Simulation summary

freestanding ZrO$_2$ membrane with (001) faces and 6 cation layers, derived from the monoclinic P21/c polymorph, (2×1) surface supercell, unpassivated, 1 Mg_Zr + 1 V_O per 54 Å², dopants in the top cation layer; LDA on r2SCAN+rVV10 geometries (remark: the same calculation in r2SCAN+rVV10 missed its lab check; the doped film is only metastable with the dopants in the middle); dopant segregation energy referenced to the mid-film site, negative when segregation is favored -1.397 eV per Mg
β-Si$_3$N$_4$(0001) with 6.0 NH$_2$/nm² and 6.0 NH/nm², band of the rock of CH3 bonded to N (the highest in wavenumber of 3 such; 2 modes per cell) at the reacting site after the step N-H* + HfCp(NMe2)3 → N-Hf(C5H5)(NMe2)2* + HNMe2, cell area 1.5 nm²; r2SCAN+rVV10 (remark: the product may have lower forms); contribution of the assigned motion to the band 69 %
LaAlO$_3$ in non-crystalline form, reaction La-O + CH3OH → La-OCH3 + H-O of one molecule with one La-O bond, for one 2.64 Å bond chosen as representative, with 7 O around the La under attack and 2 Al plus 1 La around the leaving O, at 92° and 113° to the bond; PBE0-D3(BJ) on r2SCAN+rVV10 geometries (remark: a learned potential made the glass; the attacked bond doesn't fully break); calculated HOMO–LUMO gap of the transition-state cell at Γ 5.92 eV; calculated supercell band gap at Γ in the product state 5.89 eV
CH$_3$-functionalized α-cristobalite SiO$_2$(101) with 4.9 Si–CH$_3$ sites/nm², surface C atom (bonded to 3 H, and to O of the adsorbate; 3.1 Å above the adsorbate-free surface's top heavy atom) beside reacted RuO4 (turned into CH3O4Ru (with CH3 from the slab, on Si)), adsorbed at a surface density of 0.61 × 10¹⁴ per cm²; HSE06 ΔSCF on r2SCAN+rVV10 geometries (remark: its lab check passed, but had no case like this; other products may be lower); C 1s core-level binding energy (CLBE, from the surface's pre-adsorption vacuum level, aligned to one measured peak) 291.97 eV
the reaction Mo(PhEt)2* → Mo(PhEt)* + PhEt* on Mo(110) precovered with 9.1 NH per nm², 1.75 nm² cell, PhEt: ethylbenzene; harmonic transition-state theory on rev-vdW-DF2 (remark: this method missed its lab check on clean surfaces' barriers; the layer has a lower arrangement that the search missed; the path may rise further; only an estimate, as no saddle converged; may be too fast, as any rise to the separated fragments isn't counted); log₁₀ of the reaction probability per gas-surface collision at 300 °C, without blocking by the layer -10.7
otherwise H-covered 3C-SiC(001)-2×1, reaction B(CH3)3(g) → B(CH3)2* + CH3* (dissociative adsorption) at the two atoms of one dimer (bare Si and bare Si), 1.52 nm² surface cell; rev-vdW-DF2//r2SCAN+rVV10 (remark: not checked against measurements); adsorption energy of the reactant before it reacts (negative values mean binding) -0.53 eV; ΔE$_{rxn}$ from the separated reactants to the product -2.40 eV
GaAl$_3$P$_4$ (P$\bar{4}$3m), Li incorporated on the Ga sublattice, chemically ordered alloy; DFT-HSE06; closest lithium–phosphorus distance, charge state +4 2.49 Å; off-center displacement of Li (charge state +4) 2.38 Å; closest lithium–phosphorus distance, charge state 0 2.38 Å; off-center displacement of Li (charge state 0) 0.02 Å; closest lithium–phosphorus distance, charge state -1 2.37 Å; off-center displacement of Li (charge state -1) 0.05 Å
the reaction Si2H6* → SiH3SiH2* + H* on Si-terminated TaSi2(10-12) precovered with 7.9 CH3 per nm², 1.53 nm² cell; r2SCAN+rVV10//rev-vdW-DF2 (remark: the same calculation in rev-vdW-DF2 missed its lab check on clean surfaces' barriers; the layer has a lower arrangement that the search missed; the layer rearranges into a higher form than its reference, and a lower one may exist; the barrier may be too low, as DFT didn't follow the whole path; it binds differently on the clean surface; the clean surface's value is doubtful); ΔΔE_TS (covered − clean, each vs. gas phase) 1.21 eV
clean Ir(111), ordered monolayer of the sulfonic acid C12H26O3S (R-SO3H → RSO3* + ½ H2, R = dodecyl), 4.49 × 10¹⁴ molecules/cm², 2 per cell; rev-vdW-DF2 (remark: this kind of calculation missed its lab check); height of the monolayer's topmost atom above that of the uncoated surface, excluding hydrogen atoms 15.2 Å
C_O near the a-HfO$_2$/a-In$_3$GaZn$_2$O$_8$ interface, 2.5 Å deep in a-In$_3$GaZn$_2$O$_8$, measured from interface 1; HISS (remark: one site in one model; the glass itself may hold the carrier; includes a wider rearrangement of the stack; its depth differs with its charge; the same calculation in HSE06 missed its lab check); ε(+6/+4) − E$_{VBM}$, a-In$_3$GaZn$_2$O$_8$ 3.09 eV; ε(+4/+2) − E$_{VBM}$, a-In$_3$GaZn$_2$O$_8$ 3.09 eV
bare, unpassivated amorphous Al$_2$O$_3$, surface Al atom (bonded to 5 O; 2.4 Å below the adsorbate-free surface's top heavy atom; one of 2 alike) beside intact adsorbed pyridine, adsorbed at a surface density of 0.90 × 10¹⁴ per cm²; PBEsol ΔSCF on r2SCAN+rVV10 geometries (remark: one small patch, and a learned potential made the glass; a bond of the surface opens); ΔBE(Al 2p3/2) vs. the substrate peak 0.13 eV
Ta2C (P-3m1), N migration by the interstitial mechanism, at the highest saddle for diffusion in three dimensions, N next to 6 Ta, host C displaced off the lattice sites; DFT-r2SCAN; closest N-Ta contact 2.13 Å; off-centre distance of nitrogen from the closest ideal carbon site (vacated) 0.12 Å
HfZrO4 (Pc), Al on Zr's site next to Ti on Hf's site, an ordered alloy, in its lowest form at each charge; DD-r2SCAN (remark: not checked against measurements); lowest of the three principal elastic dipole components, charge -1, Fermi level pinned to the VBM (positive = lattice dilation) -16.4 eV; middle of the three eigenvalues of the elastic dipole P, charge state q = -1, Fermi level pinned at the VBM, P > 0 for expansion -6.1 eV; maximum eigenvalue of the elastic dipole tensor P$_{ij}$ for q = -1 and E$_F$ = E$_{VBM}$ (positive = expansive) 0.1 eV
V(N(CH$_3$)$_2$)4 + CH$_3$ → V(CH$_3$NCH$_2$)(N(CH$_3$)$_2$)3 + CH$_4$ (gas-phase abstraction); ωB97M-V//ωB97X-D3(BJ) (remark: this method missed its lab check on transition metals' reaction enthalpies; a ground state's spin is unsure); 298 K reaction enthalpy -116.7 kJ/mol; reaction Gibbs energy Δ$_r$G at 100 °C and 1 bar -123.8 kJ/mol; reaction Gibbs energy Δ$_r$G at 200 °C and 1 bar -124.9 kJ/mol; reaction Gibbs energy Δ$_r$G at 300 °C and 1 bar -125.9 kJ/mol; reaction Gibbs energy Δ$_r$G at 400 °C and 1 bar -126.7 kJ/mol
extra Rh atom in borosilicate glass with four B to 15 Si, q = +3 e, Fermi level in mid-gap, arithmetic mean over the global-minimum sites of the cells; DD-PBE0 on r2SCAN geometries (remark: not checked against measurements; the glass is a bond-switching model); formation energy with μ_Rh set to the energy of an isolated Rh atom 5.15 eV
protolytic elimination of H$_2$ from GeH$_4$ + H$_2$O$_2$ to form GeH$_3$OOH in the gas phase; PBE0-D3(BJ)//ωB97X-D3(BJ); 298 K reaction enthalpy -5.6 kJ/mol
Si$_{0.5}$Ge$_{0.5}$(100) with OH and H coadsorbed at the Si and Ge sites, respectively, of every dimer, on alternate sides of the row, Al atom (in C4H10Al; bonded to 2 C, and to O of the surface) of reacted AlEt3 (split into C4H11AlO (with OH from the slab, with no bond to the surface) and C2H5 (on Si)), adsorbed at a surface density of 0.82 × 10¹⁴ per cm²; HSE06 ΔSCF on r2SCAN+rVV10 geometries (remark: not checked against measurements; one random arrangement of the alloy; other products may be lower); binding-energy shift of the Al 2p3/2 photoelectron peak relative to the Al site with 3 Al–C bonds in the gas-phase AlEt3 precursor -0.38 eV
amorphous In-Ga-Zn oxide (In:Ga:Zn = 1:1:2), O atom (neighbours Zn at 1.88 Å (which has 3 O), In at 2.12 Å (5 O), In at 2.19 Å (5 O); 2.44 Å from the defect) at an O vacancy (charge +2; the missing O was bonded to 1 In and 3 Zn; nearest metals In at 2.1 Å, Zn at 2.3 Å, Zn at 2.5 Å, Zn at 2.8 Å and Ga at 3.4 Å); r2SCAN with half a core hole (remark: such values missed their lab check; a learned potential made the glass); defect-induced shift of the same atom's O K-edge onset -0.99 eV; O K-edge absorption centroid shift relative to the same atom without the defect -0.26 eV
initially bare Al(110), then modified (added Br: 6.7 per nm²), recoil ejection of Al from the surface, kick along the outward normal to the Al atom, which has 7 Al-Al and 2 Al-Br bonds to the surface and lies 2.24 Å below the highest atom, 0.90 nm² cell at 0 K, one trajectory after a recoil of 9.541 eV, the departing fragment being the kicked atoms with any ligands that hung on them, less any that have broken away; r2SCAN molecular dynamics; Δz(t = 6.6 fs) of the outgoing fragment 0.54 Å; Δz(t = 13.85 fs) of the outgoing fragment 1.07 Å; Δz(t = 21.97 fs) of the outgoing fragment 1.50 Å; Δz(t = 44 fs) of the outgoing fragment 2.01 Å; Δz(t = 149.56 fs) of the outgoing fragment 2.51 Å; Δz(t = 211.89 fs) of the outgoing fragment 3.05 Å
alpha-quartz GeO$_2$ (P3$_1$21), Ge vacancy paired with Hf incorporated on the Ge sublattice, defect charge -1, electron spin 1/2, point symmetry ~C1; DFT-HSE06; integrated spin density summed over all Ge sites 0.00 electrons; integrated spin density summed over all Hf sites 0.00 electrons; integrated spin density summed over all O sites 1.00 electrons
rhombohedral YOF (R-3m), Fe on Y's site; DFT-HSE06 (remark: less sure for a partly filled d or f shell; a charge may not be stable; the carriers may be the host's own; the host's gap may be too narrow; this method missed its lab check); trap level E$_t$ − E$_v$ (+2/+3) 0.13 eV; trap depth E$_c$ − E$_t$ (+2/+3) 6.51 eV; trap level E$_t$ − E$_v$ (+1/+2) 0.66 eV; trap depth E$_c$ − E$_t$ (+1/+2) 5.98 eV
hydroxylated m-ZrO$_2$($\bar{1}$11) slab with 4.5 bridge-bonded OH per nm² of surface, C atom (bonded to O and Ru; one of 3 alike) of intact adsorbed tricarbonyl(1,3-cyclohexadiene)ruthenium, adsorbed at a surface density of 0.75 × 10¹⁴ per cm²; r2SCAN+rVV10; r(C-O) 1.15 Å; r(C-Ru) 1.90 Å; height above the topmost non-hydrogen atom of the adsorbate-free surface 1.7 Å
BBr(CH$_2$CH$_3$)$_2$···Zn(C$_2$H$_5$)Br product complex formed by gas-phase ligand exchange between BBr$_2$CH$_2$CH$_3$ and Zn(C$_2$H$_5$)$_2$, total electron spin 0; ωB97X-D3(BJ); Zn-Br internuclear distance for the bond formed in going from reactants to products 2.43 Å; MBO of the Zn–Br bond that forms in the reaction 0.64
zinc blende BN, K incorporated on the B sublattice; DFT-r2SCAN; Bader charge of the K atom in charge state +2 0.75 e; Bader charge of the K atom in charge state +1 0.73 e; Bader charge of the K atom in charge state -2 0.60 e
a-In-Ga-O (cation ratio In:Ga = 2:1), Ga atom (neighbours O at 1.80, 1.84, 1.85 and 1.97 Å; nearest metal In at 3.10 Å), non-defective cell, melt-quench realization 5; HSE06 ΔSCF on r2SCAN geometries (remark: not checked against measurements; a learned potential made the glass); ΔE$_B$(Ga 2p) with respect to the pristine-film Ga average 0.04 eV
gaseous Mo(CO)4(NMe3), name: tetracarbonyl(trimethylamine)molybdenum; binary-encounter-Bethe (BEB) theory on G0W0 levels//ωB97X-D3(BJ) (remark: not checked against measurements); k$_{ion}$ (Maxwellian electrons, k$_{BT}$ = 2 eV) 1.7e-15 m³/s; k$_{ion}$ (Maxwellian electrons, k$_{BT}$ = 3 eV) 9.1e-15 m³/s; k$_{ion}$ (Maxwellian electrons, k$_{BT}$ = 5 eV) 4.5e-14 m³/s; k$_{ion}$ (Maxwellian electrons, k$_{BT}$ = 10 eV) 2.1e-13 m³/s
F replacing O in amorphous Al$_2$O$_3$ between ruthenium (0001) electrodes, in amorphous Al$_2$O$_3$, 4.3 Å from the outermost electrode layer at interface 1, site with 3 Al nearest neighbours, areal density 10.5×10¹³ cm⁻²; DFT-r2SCAN (remark: one site in one model; not checked against measurements); ΔE$_f$ at the gate-electrode Fermi level, F$_2$ and O$_2$ molecules as references -0.18 eV
gas-phase dissociative electron attachment e⁻ + IrCp(CO)(NCMe) → Ir(CO)(NCMe)⁻ (rearranged) + Cp, NCMe: acetonitrile; PBE0-D3(BJ)//ωB97X-D3(BJ) (remark: not checked against measurements); reaction threshold energy from thermochemistry at 0 K 1.62 eV
HN(CH3)2 on the bare (100) surface of TiC, non-dissociative adsorption, θ = 0.82 nm⁻²; r2SCAN+rVV10; surface deformation energy 0.10 eV; ΔE$_{def}$ of the adsorbate 0.02 eV; interaction energy of adsorbate and substrate frozen in their adsorbed geometries -1.27 eV; nonlocal dispersion component of E$_{ads}$ -0.31 eV
cubic Y$_2$O$_3$, Y vacancy paired with N incorporated on the O sublattice, charge -1, spin 1/2, on the Y site with 6 O at a mean 2.28 Å, about C1 symmetry, nucleus: O with 4 Y at 2.26 to 2.34 Å, 2.89 Å from the atom with the most spin; DFT-HSE06 (remark: this charge is never the stable one); ¹⁷O A$_{iso}$ -6.78 MHz; ¹⁷O dipolar hyperfine coupling T (A∥ = a$_{iso}$ + 2T) -3.60 MHz; ¹⁷O quadrupole coupling constant -0.95 MHz; asymmetry of the EFG tensor 0.48; local spin population from Voronoi analysis 0.023 electrons; integrated s spin density inside the atomic PAW sphere 0.001 electrons
amorphous In-Ga-Zn oxide (In:Ga:Zn = 1:1:4), O atom (bonded to 4 Zn; 3.89 Å from the defect) at interstitial H (charge -1; as H on metal; nearest metals Zn at 1.8 Å, Ga at 1.8 Å, Zn at 2.2 Å, Zn at 2.5 Å and Zn at 2.7 Å); DFT-r2SCAN (remark: such values missed their lab check; a learned potential made the glass; usually not the lowest form at this charge); electric quadrupole coupling constant C_Q of the O-17 nucleus 2.54 MHz; asymmetry η$_Q$ of the quadrupole coupling tensor 0.71
amorphous In-Ga-Zn-O (In:Ga:Zn = 1:3:2), O atom (bonded to 1 In, 1 Ga and 2 Zn; 2.83 Å from the defect) at an O vacancy (charge +2; the missing O was bonded to 2 In and 1 Ga; nearest metals In at 2.2 Å, Ga at 2.8 Å, In at 3.0 Å, Zn at 3.2 Å and Ga at 3.3 Å); DFT-r2SCAN (remark: such values missed their lab check; a learned potential made the glass); electric quadrupole coupling constant C_Q of the O-17 nucleus 1.56 MHz; asymmetry η$_Q$ of the quadrupole coupling tensor 0.27